Simulation summary

Within r2SCAN with HSE06's shift, non-crystalline Si–Se (9 at.% Si and 91 at.% Se) (remark: a learned potential made the glass; this method failed a lab check: Tauc gap, between like materials) is found to have a computed Tauc gap of 1.424 eV.